- TaMnPd6 (space group P4/mmm): rVV10 (remark: without LO-TO splitting) top zone-centre optical mode 208 1/cm
- TaFe6Cd (space group P4/mmm): PET-OMat-S (machine-learned potential) lowest q = 0 optical phonon frequency ν_opt (minus sign if imaginary) 91.16 1/cm
- BeSe2 (space group P63/mmc), under an applied pressure of 2 GPa: GFN1-xTB (tight binding) relative enthalpy ΔH vs. the Pnnm polymorph 7.490 meV atom⁻¹
- Ge5H10N2Te2 (space group C2/c), under an applied pressure of 6 GPa: r²SCAN+rVV10+SOC effective mass of electrons 0.67 m0
- Mg2HfZrN4 (space group P2/m), biaxially strained by -2% in the (001) plane: r²SCANh calculated smallest direct gap 1.981 eV
- Cd2Zn4Se3Te3 (space group P3m1): PET-OMat-S (machine-learned potential) cell volume per atom 28.7 Å³ per atom
- YCu2BiO2Se2 (space group Cmm2), P4mm configuration: hybrid DFT (HSE06) calculated bandgap energy 1.42 eV
- Nb2V3Mo (space group R-3m), biaxially strained by -1% in the (0001) plane: mBEEF calculated bandgap energy 0.00 eV
- Mo6SnSi (space group P4/mmm): DFT (r2SCAN) density of electronic states g(E) within roughly 0.2 eV on either side of the Fermi level 0.772 states/eV per atom, G_VRH 63.79 GPa, polycrystalline Young's modulus (Hill) 175.5 GPa, elastic stiffness constant C11 332.8 GPa, elastic stiffness constant C12 175.6 GPa, elastic stiffness constant C13 202.4 GPa
- thortveitite-type Zn2V2O7, biaxially strained by -3% in the (001) plane: hybrid DFT (HSE06) effective mass of electrons 1.26 m0
- Pd (space group Fm-3m): DFT-PBEsol density of electronic states g(E) within roughly 0.2 eV on either side of the Fermi level 2.217 states/eV per atom, mean carrier speed at the Fermi energy 2.952 10⁵ m/s, E − E_bcc -53.60 meV atom⁻¹
- NbVO5 (space group Cc): LAK mh* (harmonic average over directions) 2.635 m0